DFT results

α-molybdenum diboride, selenium-for-boron substitution (SeB), site fraction 1/16 by BEEF-vdW => DOS within ~0.4 eV of EF 0.548 states/eV per atom